With DFT (r2SCAN), we obtain for Li3 N3 U1 (Pm$\bar{3}$m) a hull distance of 0.0 meV atom⁻¹, a cohesive energy E$_{c}$ of 4.67 eV per atom, a calculated density of 6.03 g/cm3 and an E$_{form}$ (SOC) of -1.185 eV per atom.
With r2SCAN+U, we obtain for Co2 La1 O5 Ra1 (C2/m) a minimum cobalt–oxygen bond distance d$_{min}$ of 1.84 Å, a minimum lanthanum–oxygen bond distance d$_{min}$ of 2.51 Å and a minimum radium–oxygen bond distance d$_{min}$ of 2.83 Å.
With DFT (r2SCAN), we obtain for Al8 La1 Pd4 (I4/mmm) an unscreened intraband plasma energy of 4.48 eV, a minimum principal-axis bare plasma energy ħω_p,min of 4.13 eV, a position of the lowest plasmon resonance of 15.16 eV, a localized surface plasmon resonance quality factor −ε$_{1}$/ε$_{2}$ at 633 nm of 0.14, an absorptance averaged over the solar spectrum in the opaque limit of 40 % and a T$_{vis}$ of a 10 nm film of 25 %.
Calculations on Ba1 Cd2 Co1 F8 (P2/m) with r2SCAN+U yield a m$_{e}$* of 0.52 mₑ.
Calculations on C$_{15}$H$_{17}$N$_{3}$O$_{3}$S (P$\bar{1}$) with r2SCAN+rVV10 yield an E(VB) − E(VB−1) of 0.01 eV.
With DFT (r2SCAN), we obtain for Ga1 Ge1 Rh4 Sc2 (P4/mmm) a V$_{zz}$ at the Ge nucleus of 0.80 ×10²¹ V/m², a quadrupole asymmetry parameter for germanium of 0.00, a Ge quadrupolar coupling constant C$_{Q}$ (absolute value) of 3.78 MHz and a frequency of the uppermost Ge NQR line of 0.630 MHz.
Calculations on La6MgGa2 (Immm) with DFT (r2SCAN) yield an average Bader volume of La of 33.1 Å^3, an average Bader volume of Mg of 36.4 Å^3 and an average Bader volume of Ga of 31.3 Å^3.
With r2SCAN+rVV10, we obtain for C$_{14}$H$_{15}$BrClN$_{3}$O$_{3}$ (P$\bar{1}$) a N 2p electron count per atom (filled states) of 2.9, an occupied N 2p band center relative to the valence band maximum of -5.79 eV, a Br 4p electron count per atom (filled states) of 4.9, an occupied Br 4p band center relative to the valence band maximum of -3.44 eV, a Cl 3p electron count per atom (filled states) of 5.0 and an occupied Cl 3p band center relative to the valence band maximum of -4.38 eV.
With DFT (r2SCAN), we obtain for Au1 Cu1 La1 Pd1 (R3m) an optical absorption per unit volume of a small spherical particle in water between 400 and 700 nm of 19 μm²/μm³ and an optical absorption per unit volume of a small spherical particle in water between 700 and 1350 nm of 5.6 μm²/μm³.
Calculations on Fr2TlBr4 (I4/mmm) with r2SCAN+rVV10 yield an unscreened intraband plasma energy of 2.19 eV, a minimum principal-axis bare plasma energy ħω_p,min of 0.10 eV, a position of the lowest plasmon resonance of 1.35 eV, an interband absorption edge of 1.97 eV, an above-plasmon transparency window width of 0.61 eV and an absorptance averaged over the solar spectrum in the opaque limit of 77 %.
Calculations on Rb2NpCl8 (P-1) with r2SCAN+rVV10 shifted to the HSE06 gap yield a refractive index in the long-wavelength limit of 1.72, an optical dielectric constant of 2.94, a refractive index at 589 nm of 1.75, an optical anisotropy Δn in the long-wavelength limit of 0.192, a 589 nm birefringence of 0.220 and an Abbe value of 29.
With hybrid DFT (HSE06), we obtain for Ca$_{2}$Cr(PO$_{4}$)$_{2}$·2H$_{2}$O (P$\bar{1}$) a calculated bandgap of 4.37 eV.
Calculations on Br6 Cd1 Pb2 (P$\bar{3}$) with r2SCAN+rVV10 yield a m$_{e}$* of 0.78 mₑ.
Calculations on Co2 Cs2 O6 Pa1 (P2$_{1}$/m) with hybrid DFT (HSE06) yield a largest absolute integrated magnetization in any Co atomic sphere of 2.79 Bohr magnetons and a largest absolute integrated magnetization in any O atomic sphere of 0.26 Bohr magnetons.
With DFT (r2SCAN), we obtain for Ba1 Ge2 Y1 Zn2 (P$\bar{3}$m1) a V$_{zz}$ at the Zn nucleus of 5.81 ×10²¹ V/m², a quadrupole asymmetry parameter for zinc of 0.00, a Zn quadrupolar coupling constant C$_{Q}$ (absolute value) of 17.1 MHz, a frequency of the uppermost Zn NQR line of 5.14 MHz, a V$_{zz}$ at the Ge nucleus of -1.59 ×10²¹ V/m² and a quadrupole asymmetry parameter for germanium of 0.00.
Calculations on Cu1 Hf1 S4 Sn1 (Imma) with DFT (r2SCAN) yield a Fermi-level DOS projected onto Cu 3d orbitals (per eV per Cu atom) of 0.078, a Fermi-level DOS projected onto Hf 5d orbitals (per eV per Hf atom) of 0.55, a Fermi-level DOS projected onto Sn 5s orbitals (per eV per Sn atom) of 0.50, a Fermi-level DOS projected onto Sn 5p orbitals (per eV per Sn atom) of 0.025 and a Fermi-level DOS projected onto S 3p orbitals (per eV per S atom) of 0.15.
With DFT (r2SCAN), we obtain for Co1 Ga1 Mg1 Rh1 (F$\bar{4}$3m) a 11 component of the elastic stiffness tensor in Voigt notation of 212 GPa, a 12 component of the elastic stiffness tensor in Voigt notation of 98.9 GPa and a 44 component of the elastic stiffness tensor in Voigt notation of 100 GPa.
With r2SCAN + spin-orbit coupling, we obtain for elpasolite Cs2NaYF6 (Fm-3m) a r2SCAN+SOC band gap of 8.08 eV.
Calculations on AgSBr (C2/m) with r2SCAN+rVV10 yield a cell volume per atom of 23.9 A^3/atom.
With DFT (r2SCAN), we obtain for C1 S5 Zr5 (C2/m) an average Bader volume of Zr of 13.4 Å^3, an average Bader volume of C of 15.7 Å^3 and an average Bader volume of S of 23.9 Å^3.
Calculations on In4 Ta1 Ti5 (P4/mmm) with DFT (r2SCAN) yield a maximum local spin magnetic moment μ$_{spin}$ within a sphere of 0.89 Bohr magnetons.
Calculations on Ga2 In3 (C2/c) with DFT (r2SCAN) yield an imaginary part of the interband dielectric function at 3 eV of 8.7 and an imaginary part of the interband dielectric function at 5 eV of 1.9.
Calculations on Ca1 Mn1 O2 (P4/mmm) with r2SCAN+U yield a minimum calcium–oxygen bond distance d$_{min}$ of 2.30 Å and a minimum manganese–oxygen bond distance d$_{min}$ of 2.30 Å.
Calculations on Au4 Ca1 Hf1 (P4/mmm) with DFT (r2SCAN) yield an imaginary part of the interband dielectric function at 0.5 eV of 40, an imaginary part of the interband dielectric function at 0.75 eV of 26, an imaginary part of the interband dielectric function at 1 eV of 22, an imaginary part of the interband dielectric function at 1.25 eV of 23, an imaginary part of the interband dielectric function at 1.5 eV of 25 and an imaginary part of the interband dielectric function at 2 eV of 12.
Calculations on Au1 Ba1 In1 Mg2 (I4mm) with DFT (r2SCAN) yield a density of states at the Fermi level of 0.72 per eV per atom.
Calculations on titanium(III) metaphosphate (Cc) with hybrid DFT (HSE06) yield a calculated lowest direct bandgap of 3.08 eV.
As measured, FeAs (Pnma) has an ordered moment of 0.5 μB (MnP type, for Fe, double-helical spin order). Calculations on MnP-type iron arsenide (Pnma) with DFT (r2SCAN) yield a maximum local spin magnetic moment μ$_{spin}$ within a sphere of 2.03 Bohr magnetons and a ΔE (lowest non-altermagnetic order minus lowest altermagnetic order) of -52 meV per magnetic atom.
With r2SCAN+rVV10, we obtain for vanadium diselenide (R3m) a m*$_{DOS}$ (electrons) of 5.2 mₑ, an effective DOS N$_{c}$ (T = 300 K) of 3e+20 cm^-3, a separation between the lowest conduction band and the next one of the same spin of 0.30 eV, a hole effective mass m$_{h}$* of 1.7 mₑ, a density of states effective mass of holes of 1.8 mₑ and an effective density of states at the valence band edge at 300 K of 6e+19 cm^-3.
Calculations on La4 N2 Te3 (C2/m) with r2SCAN+rVV10 yield a hole effective mass along [010] of 0.74 mₑ, an effective mass of holes at 10° to the ab-plane normal of 0.87 mₑ and a m$_{h}$ at 10° to [100] of 1.9 mₑ.
With DFT (r2SCAN), we obtain for lithium tantalate (P$\bar{1}$) an average Li Bader charge of 0.91 e, an average Ta Bader charge of 2.99 e and an average O Bader charge of -1.30 e.
With DFT (r2SCAN), we obtain for LaTiN2 (P4/nmm) a V$_{zz}$ at the La nucleus of 11.1 ×10²¹ V/m², a quadrupole asymmetry parameter for lanthanum of 0.00, a La quadrupolar coupling constant C$_{Q}$ (absolute value) of 55.4 MHz, a frequency of the uppermost La NQR line of 11.9 MHz, a V$_{zz}$ at the Ti nucleus of 1.86 ×10²¹ V/m² and a quadrupole asymmetry parameter for titanium of 0.00.
With DFT (r2SCAN), we obtain for F6 Rb1 Rh1 (R$\bar{3}$) a minimum rhodium–fluorine bond distance d$_{min}$ of 1.87 Å and a minimum rubidium–fluorine bond distance d$_{min}$ of 2.94 Å.